Simulation summary

Compound	Case	Functional	Remark	Core-level Hf 4f7/2 binding energy (from the vacuum level of the adsorbate-free surface, calibrated to one measured line) [eV]
F-terminated monoclinic HfO2(001) (7.6 bridging F/nm²)	surface Hf atom (bonded to 4 O and 2 F, and to N of the adsorbate; 1.0 Å below the adsorbate-free surface's top heavy atom) beside intact adsorbed N2H4, coverage 0.95 per nm²	r²SCAN ΔSCF on r²SCAN+rVV10 geometries	its lab check passed, but had no case like this; one of several forms of this termination; the surface is metastable, as it has a lower form; its calibration, in a metal, may not carry over; less sure for a transition metal in a compound	22.68